| Compound | Space group | Case | Functional | Vacancy-induced change in total magnetic moment [μB] |
|---|---|---|---|---|
| BaAgBi | P63/mmc | neutral vacancy on the bismuth sublattice (V_Bi) | r2SCAN+rVV10 | 0.00 |
| CsLaCdTe3 | Cmcm | neutral Te vacancy | r2SCAN+rVV10 | 0.00 |
| BaB2Se6 | Cmce | neutral vacancy on the selenium sublattice (V_Se) | r2SCAN+rVV10 | 0.00 |
| ilmenite CdTiO3 | - | neutral vacancy on the titanium sublattice (V_Ti) | DFT-r2SCAN | 0.00 |